First-principles data

ordered Mg0.5Zn0.5Sc in #225 | HSE03 | density of electronic states g(E) within roughly 0.2 eV on either side of the Fermi level 0.773 states/eV per atom | average Fermi velocity 3.235 10⁵ m/s | polycrystalline shear modulus in the Voigt-Reuss-Hill approximation 39.07 GPa | Young's modulus E in the Hill approximation 96.80 GPa | C11 86.40 GPa | C12 49.40 GPa
La2PtTe in R-3m | rMGGAC | density of electronic states g(E) within roughly 0.2 eV on either side of the Fermi level 0.524 states/eV per atom | average Fermi velocity 2.763 10⁵ m/s
Ga2Al2PBi3 in #38 | r2SCAN meta-GGA | density of electronic states g(E) within roughly 0.2 eV on either side of the Fermi level 0.067 states/eV per atom
MoNiGa in #107 | r²SCAN+rVV10 | density of electronic states g(E) within roughly 0.2 eV on either side of the Fermi level 0.634 states/eV per atom | average Fermi velocity 3.871 10⁵ m/s | Drude plasma energy ħω_p averaged over directions 5.033 eV | ab-plane unscreened plasma frequency 5.408 eV | intraband plasma frequency ω_p (E ∥ c) 4.182 eV | directionally averaged resistivity–mean free path product 9.582 10⁻¹⁶ Ω m²
ordered Ge0.5Si3.5C in #160 | OFR2 | density of electronic states g(E) within roughly 0.2 eV on either side of the Fermi level 0.078 states/eV per atom
CoNiAg4 in #123, in the CoNiCu4 lattice | DFT-LDA | density of electronic states g(E) within roughly 0.2 eV on either side of the Fermi level 0.660 states/eV per atom | electron spin polarization in an energy window around E_F -45.71 % | largest single-site spin moment (m_max) 1.295 μ_B
ordered HfTa0.5Nb0.5C2 in #10 | r2SCAN meta-GGA | density of electronic states g(E) within roughly 0.2 eV on either side of the Fermi level 0.290 states/eV per atom
Hf4SiC2S in #187 | GGA-PBEsol | density of electronic states g(E) within roughly 0.2 eV on either side of the Fermi level 0.320 states/eV per atom | polycrystalline shear modulus in the Voigt-Reuss-Hill approximation 123.9 GPa | Young's modulus E in the Hill approximation 302.1 GPa | C11 314.9 GPa | C12 92.14 GPa | C13 117.7 GPa
La2LiZnSi2 in #187 | AM05 | density of electronic states g(E) within roughly 0.2 eV on either side of the Fermi level 0.630 states/eV per atom
TiAgZnIn in #99 | GGA-PBEsol | density of electronic states g(E) within roughly 0.2 eV on either side of the Fermi level 0.560 states/eV per atom | average Fermi velocity 3.910 10⁵ m/s | polycrystalline shear modulus in the Voigt-Reuss-Hill approximation 43.82 GPa | Young's modulus E in the Hill approximation 115.8 GPa | C11 158.1 GPa | C12 77.06 GPa
In3NAsSb in #156, under uniaxial strain of -1% in the [1-100] direction | HSE06 hybrid DFT | density of electronic states g(E) within roughly 0.2 eV on either side of the Fermi level 0.128 states/eV per atom
Ru2CoAl3 in Cmmm | HSE06 hybrid DFT | density of electronic states g(E) within roughly 0.2 eV on either side of the Fermi level 0.287 states/eV per atom | polycrystalline shear modulus in the Voigt-Reuss-Hill approximation 136.3 GPa | Young's modulus E in the Hill approximation 337.1 GPa | Hill-averaged Poisson ratio 0.237 | longitudinal acoustic velocity (polycrystalline average) 7.247 km s⁻¹ | transverse wave speed c_T in a polycrystalline solid 4.254 km s⁻¹
TiNiCuAl in #187 | r²SCAN+SOC | density of electronic states g(E) within roughly 0.2 eV on either side of the Fermi level 0.596 states/eV per atom
HfZrCTe in P63mc | LDA+SOC | density of electronic states g(E) within roughly 0.2 eV on either side of the Fermi level 0.241 states/eV per atom
HfCo2Ga in #225 | HSE12 | density of electronic states g(E) within roughly 0.2 eV on either side of the Fermi level 0.314 states/eV per atom | electron spin polarization in an energy window around E_F -41.63 % | largest single-site spin moment (m_max) 1.844 μ_B
TiCu2Sn in #123, in the TiCu2Ge lattice | vdW-DF-cx | density of electronic states g(E) within roughly 0.2 eV on either side of the Fermi level 0.646 states/eV per atom | average Fermi velocity 3.426 10⁵ m/s